Computed values

1. unsupported 6-cation-layer (100) slab cleaved from ferroelectric o-Hf0.5Zr0.5O2 (Pca21), [001] polar axis, layer-by-layer Hf/Zr ordering, in-plane lattice vectors relaxed, as-cut reference areas, adsorbate-free, faces assigned by as-cut polarity: r2SCAN on r2SCAN+rVV10 geometries (remark: not checked against measurements; the film left that phase as it relaxed, and what it became depends on the search) excess energy per surface area (mean of both faces, relative to the crystal) 1.182 J/m², energy relative to the bulk monoclinic (P21/c) phase 368.2 meV per cation, vacuum level at the polarization's positive face minus that at its negative face -0.01 eV
2. 5-cation-layer free-standing (111) slab of cubic P-43m ZrO2, at -6% biaxial strain, bare, held to its symmetry: r2SCAN+rVV10 (remark: not checked against measurements; includes the effect of the field from its faces' net charge; keeps its phase only while its symmetry is held) excess energy per surface area (mean of both faces, relative to the equally strained crystal) 0.919 J/m², energy relative to the bulk monoclinic (P21/c) phase without strain 498.5 meV per cation, energy above the lowest structure found for this film 98 meV per cation
3. unsupported 6-cation-layer (001) slab cleaved from ferroelectric o-HfO2 (Pca21), c as the polar axis, each termination takes up 1 NH3 per cell of area 26 Å², terminations named for their as-cleaved polarity: r2SCAN+rVV10 (remark: not checked against measurements; the film left that phase as it relaxed, and what it became depends on the search) excess energy per surface area (mean of both faces, relative to the crystal and free NH3 at 0 K) 1.168 J/m², energy relative to the bulk monoclinic (P21/c) phase and free NH3 at 0 K 363.1 meV per cation